With r2SCAN, we obtain for Si substituting for Ir at the Σ3 (111)[1-10] symmetric tilt grain boundary in IrAl with the CsCl structure (solute concentration at the boundary of 1 atom/0.62 nm²) (remark: not checked against measurements) a min E<sub>seg</sub> vs. substitutional solute in bulk IrAl (E<sub>seg</sub> < 0: segregation favored) of -2.45 eV.

With r2SCAN, we obtain for S substituting for Al at the metastable form of the coincidence interface of IrAl(110) with O-terminated α-quartz SiO2(0001) (solute coverage 1 atom per 1.27 nm², 10:6 coincidence cell, 0° rotation, SiO<sub>2</sub> strained 1.4% and -0.6%) (remark: not checked against measurements; an idealized interface, with no sites tried inside the SiO2; the partner has distorted; the clean interface may be only metastable; the host has moments that may be an artifact; the solute relaxes over 1 Å off that site) a min E<sub>seg</sub> vs. substitutional solute in bulk IrAl (E<sub>seg</sub> < 0: segregation favored) of -3.55 eV.

Calculations on Ir replacing Al at the coincidence heterointerface of IrAl(110) and the Ta-terminated (0001) face of WC-prototype TaN (interface supercell with 9:16 surface cells, twist 5.9°, TaN strain components -0.4% and -4.2%, 1 antisite atom per 1.14 nm²) with r2SCAN (remark: not checked against measurements; an idealized interface, with no sites tried inside the TaN) yield a min E<sub>seg</sub> vs. substitutional solute in bulk IrAl (E<sub>seg</sub> < 0: segregation favored) of -2.52 eV.